Computed values

Crystal, Case, Functional, Remark, IR intensity per cell with the field normal to the surface [km/mol]
α-cristobalite SiO2(101) with 4.9 single silanols per nm², "band of the symmetric Si-C stretch of CH3 bonded to Si (mixed with the symmetric Si-O stretch of O bonded to two Si; one mode per cell) at the reacting site before the step O-SiMe3* + SiCl4 → O-SiCl3* + SiMe3Cl (earlier: SiMe3(NMe2) binds at O-H and loses NMe2 as HNMe2), 1.6 nm² cell", HSE06-D3(BJ), "not checked against measurements; less sure, as it couples to atoms that were held", 6.6